DFT results

| compound | space group | case | functional | remark | result |
|---|---|---|---|---|---|
| HfSnO4 | Cmmm | - | Kwant, on bands from HSE06 with spin-orbit coupling | or less | tunnel diode peak current density JP -6 log₁₀ of A/cm²; tunnelling current at a reverse bias of 0.3 V -6 log₁₀ of A/cm² |
| Ag2In2TeS3 | C2 | (110) surface | r2SCAN+rVV10 | - | γ_surf 0.49 J/m² |